Computed values

triclinic B2Mg2O5, H at an interstitial site, under the most favorable growth conditions for the defect by r2SCAN with HSE06 band edges → ΔEf(q = +1) with the Fermi energy at the VBM -2.07 eV, ΔEf(q = -1) with the Fermi energy at the VBM 6.48 eV